Simulation summary

compound, space group, system, functional, remark, result
Hg4Cd3MgTe8, Pm, "neutral V_{Te} (site 6 of 8), vs. pure elements, 32 atoms/cell", MACE-MPA-0 (machine-learned potential), -, energy of formation 1.83 eV
cobalt distannide, I4/mcm, "Bi_{Co}, 1 out of 8", GGA-PBEsol, -, ΔE_sub 3.06 eV
AgBSe2, I-42d, -, GGA-PBEsol, without LO-TO splitting, highest-frequency Γ mode without LO–TO splitting 579 cm-1
Rb2KAs, P63/mmc, "neutral H interstitial, 32-atom cell, from the pure elements", r²SCAN, -, energy of formation 0.30 eV
Ag2Te2S, P-1, "Bi substituting for Te (next to 3 Ag and 1 Te), 1 in 12", GGA-PBEsol, -, ΔE_sub 0.24 eV
PtZrGe(001) slab, Pnma, 11.5-Å-thick slab, r²SCAN+SOC, -, E_vac − EF 4.05 eV
Zr3Nb2N5, C2/m, "(100) surface, 18.4 Å film", r²SCAN, -, specific surface energy 2.51 J m⁻²
Ti4MgO8, I-4m2, "neutral Mg_{Ti}, periodic cell with 26 atoms", r²SCAN, -, electronic density of states near the Fermi level (within about 0.4 eV) 0.283 states/eV per atom
LaC8, P6/mmm, -, MS2, -, electronic density of states near the Fermi level (within about 0.4 eV) 0.197 states/eV per atom
NbCoAl, Pnma, "(100) surface, 9.0 Å film", r²SCAN+rVV10, -, E_vac − EF 4.31 eV
Y2MgS3, -, "thin film exposing the (100) face, ≈8-Å-thick layer, film plane {110} in the underlying cubic frame", GGA-PBEsol, -, lattice parameter a 3.794 Å; cell parameter along the b axis 16.33 Å; average nearest-neighbor distance ⟨dNN⟩ 2.594 Å; thickness between the outermost atoms 5.896 Å
La2Mg6Ge3, -, "thin film exposing the (10-10) face, around 7 Å in thickness, indices relative to the ordered structure's axes, outermost Ge exchanged for Pb", GGA-PBEsol, -, average nearest-neighbor distance ⟨dNN⟩ 2.889 Å; thickness between the outermost atoms 6.310 Å; first-neighbor distance from a substitutional site to the film's host atoms 2.856 Å
Sn8InCuAu6, P-3m1, "neutral Cu_{i}, periodic cell with 48 atoms", GGA-PBEsol, -, electronic density of states near the Fermi level (within about 0.4 eV) 0.368 states/eV per atom
GaAl5PAs5, Pmm2, "neutral As vacancy (site 3 of 5), 24-atom cell, from the pure elements", HSE, doubtful: it includes the strain energy of another functional's geometry, energy of formation 4.25 eV
Al6Au3Sr2(10-10) slab, P-62m, 13.7-Å-thick slab, vdW-DF2, doubtful: it includes the strain energy of another functional's geometry, specific surface energy 1.10 J m⁻²
NiCo4Fe(11-20) slab, P3m1, 7.4-Å-thick slab, HSE12, "doubtful: the cells may differ in a second way, such as a distortion that only some of them made, so their differences needn't come from the stated change", net spin moment 2.06 μB per atom
Ni4PtPdB2, Amm2, -, PET-OMat-S (machine-learned potential), -, shear modulus (VRH average) 55.63 GPa; Young's modulus (Voigt–Reuss–Hill average) 153.4 GPa; ω_max(Γ) of the simulation cell 547.5 cm-1; formation energy referenced to the Cmcm phases of PtNi2B and PdNi2B -1.200 meV per atom; isotropic Poisson ratio (VRH) 0.379; vL (polycrystal) 5.112 km s⁻¹
Cu2WO5, C2/m, "P substituting for O (4-fold site), 1 in 20", r²SCAN, -, net magnetic moment of the simulation cell (spin only) 3 μ_B; maximum local spin moment 0.651 μ_B
InCu2, Cmcm, "neutral V_{Cu}, periodic cell with 36 atoms", r²SCAN, -, average outward movement of the atoms coordinating the defect site -0.038 Å; maximum atomic displacement in the host lattice 0.240 Å
Zn3CdSe4, Pmm2, "neutral V_{Zn} (site 1 of 2), periodic cell with 32 atoms", DFT-LDA, "doubtful: the moment doesn't fit the electron count, so bands are partly filled on this k-mesh", net magnetic moment of the simulation cell (spin only) 0.839 μ_B; maximum local spin moment 0.179 μ_B
Pt5Ni4Cu, P4/mmm, "(110) surface, 3.8 Å film", GGA-PBEsol, -, net spin moment 0.50 μB per atom
Na3Ba3SbBi2, P-62m, -, WC, -, formation enthalpy -0.90 eV/atom
AgAl6, R-3m, "(11-20) surface, 7.2 Å film", EAM (force field), -, specific surface energy 1.06 J m⁻²
L12-ordered Pt3Cr, -, "Ge_{Pt}, dopant: Ge, 16.7%", HSEsol, "doubtful: the cells may be in different spin or electronic states, so their differences needn't come from the stated change", electronic density of states near the Fermi level (within about 0.4 eV) 0.418 states/eV per atom; spin polarization P close to the Fermi level 19.57 %; net magnetic moment of the simulation cell (spin only) 7.946 μ_B; maximum local spin moment 3.592 μ_B
Ag2RbCsSSe, Pm, -, HSE, doubtful: two programs disagree under PBEsol, hole effective mass (harmonic mean over directions) 1.420 m_e
Al2CuAgS4, I-42m, -, r²SCAN, -, formation enthalpy -0.92 eV/atom
Nb3Rh, Pm-3n, "Ta substituting for Nb, 1 in 24", DFT-LDA, doubtful: it includes the strain energy of another functional's geometry, ΔE_sub -0.09 eV
SrLaAuSTe2, Cmcm, "K substituting for Sr, 1 in 6", GGA-PBEsol, -, ΔE_sub 2.11 eV
In2CS, P-4m2, -, r²SCAN, -, average volume per atom 20.8 Å³/atom
Sr3Al2Ge4, C2/m, "(110) surface, 3.9 Å film", r²SCAN, -, CBM depth below vacuum 2.63 eV
InZn2Mg3, -, "thin film exposing the (110) face, ~9 Å thick, indexed on the ordered crystal's axes", GGA-PBEsol, -, lattice parameter a 4.589 Å; cell parameter along the b axis 10.85 Å; average nearest-neighbor distance ⟨dNN⟩ 2.849 Å; thickness between the outermost atoms 7.869 Å
Y4C5, Pbam, "Hf_{Y} (5-fold site), 1 out of 16", r²SCAN+SOC, doubtful: it includes the strain energy of another functional's geometry, ΔE_sub -0.42 eV